corundum vanadium sesquioxide (R-3c), under biaxial strain of -1% in the (10-10) plane by DFT-r2SCAN (remark: doubtful) -> lowest optical phonon at the zone centre (negative if imaginary) 33.26 cm⁻¹